r²SCAN predicts that orthorhombic CsLiCu2Br4 [#23] has a volume of 32.3 Å³ per atom.

M11-L predicts that AuCoO2 [P63/mmc] has a calculated energy gap of 1.40 eV.

r²SCAN predicts that trigonal Ti5MoN6 [#164] has a volume of 9.6 Å³ per atom.

r2SCAN+SOC predicts that monoclinic B8P5Sb3 [#6] (remark: doubtful: it includes the strain energy of another functional's geometry) has a ΔEf of -0.05 eV/atom.

LDA predicts that rhombohedral InGaPAs [#160] has a lowest optical-branch frequency at the BZ center (negative for an imaginary mode) of 41.33 cm^-1.

GGA-PBEsol predicts that monoclinic Cd3PBrI2 [#6] (-1.5% uniaxial strain along [010]) has an energy relative to the unstrained structure of 0.854 meV atom⁻¹ and a uniaxial stress (tension positive) of -0.531 GPa.

GGA-PBEsol predicts that orthorhombic ordered Sn0.375Si0.125Ge0.5 [#38] has a volume of 26.8 Å³ per atom.

SCAN predicts that orthorhombic AlNbO4 [#65] (+3% uniaxial strain along [100], other dimensions held) has a calculated smallest direct gap of 1.747 eV.